{"formula": "LuWO4", "sg": "P2/c, No. 13", "case": "niobium-on-tungsten substitution, on 1 of 4 sublattice sites", "xc": "HSE06", "DOS near EF (about ±0.4 eV) [states/eV per atom]": 0.177}
{"formula": "Y3ZrRh4", "sg": "P4/mmm", "case": "neutral Rh vacancy (8-fold site), 32-atom cell", "xc": "r²SCAN+SOC", "DOS near EF (about ±0.4 eV) [states/eV per atom]": 0.568}